| Crystal | Space group | Method | Enthalpy of formation [eV atom⁻¹] | experiment |
|---|---|---|---|---|
| NbMnSi | Pnma, No. 62 | r2SCAN | -0.6 | - |
| Sr$_8$Ca$_8$Y$_7$BeRu$_8$O$_{48}$ | P1, No. 1 | r2SCAN | -2.7 | - |
| Hf4ZnPb2 | I4/mmm | r²SCAN+rVV10 | -0.1 | - |
| Pt$_2$Ti$_{13}$N$_{12}$ | I4/mmm, No. 139 | r2SCAN | -1.8 | - |
| LiMgAl3P4 | Pmn21 | r2SCAN | -0.7 | - |
| Mg30SnSe32 | Pm-3m | r²SCAN+rVV10 | -1.4 | - |
| RbHf4N5 | P63/mmc | r2SCAN | -1.7 | - |
| Mn4N3 | I4/mmm | r2SCAN | -0.6 | - |
| CaGdAlO$_4$ | Cmcm, No. 63 | r2SCAN | -3.5 | - |
| RbAlTi$_2$N$_4$ | R-3m, No. 166 | r²SCAN+rVV10 | -1.4 | - |
| LaOs$_2$Si | Cmcm, No. 63 | r²SCAN+rVV10 | -0.4 | - |
| LuTi6C3O6 | P-31m | r2SCAN | -2.5 | - |
| PaScBa₂O₆ | #225 | r2SCAN | -3.7 | - |
| La$_3$YSe$_6$ | Ia-3, No. 206 | r2SCAN | -2.3 | - |
| rutile SnO2 | P42/mnm | HSE06 | -1.7 | formation enthalpy = -577.63 kJ/mol (tetragonal, 298 K) |
| Zr$_2$IrPtAuHg | Amm2, No. 38 | r2SCAN | -0.7 | - |